DFT results

Calculations on VNbS4 (Cmmm, orthorhombic) (at 4 GPa) with GGA-PBE yield a near-Fermi-level density of states (DOS, window half-width ≈ 0.2 eV) of 0.628 states/eV per atom.
Calculations on Ca2VSeO6 (I4/m, tetragonal) with PBE+U yield a unit-cell edge length a of 5.520 Å and a cell parameter along the c axis of 7.808 Å.
Calculations on Sn3Si5 (Cm) with GGA-PBEsol yield a near-Fermi-level density of states (DOS, window half-width ≈ 0.2 eV) of 0.148 states/eV per atom.
Calculations on Ge3TiO8 (C2/m, monoclinic) with r²SCAN yield a calculated Eg of 2.2 eV.
When GaSe (layered) is measured, the band gap is 2.05 eV (300 K, direct). Calculations on gallium monoselenide (P63/mmc, hexagonal) (starting from the wurtzite structure) with HSE06 yield a calculated Eg of 0.0 eV.
Calculations on tetragonal bismuth(III) oxychloride (under uniaxial strain of +2% in the [001] direction) with LDA yield an energy difference ΔE with respect to the unstrained lattice of 0.957 meV/atom and a longitudinal stress in uniaxial tension (+) or compression (−) of 0.853 GPa.
With r²SCAN, we obtain for Sn2Si4C5Ge (Cm, monoclinic) (+6.75% shear, axes [010] and [100]) a mean NN distance of 1.959 Å, a shortest C nearest-neighbour distance of 1.853 Å and a maximum first-shell bond length around carbon of 2.023 Å.
Calculations on NbMo (Cmmm, orthorhombic) (at 4 GPa) with GGA-PBE yield a minimum optical phonon frequency ω_min at the Γ point (imaginary modes negative) of 193.5 1/cm.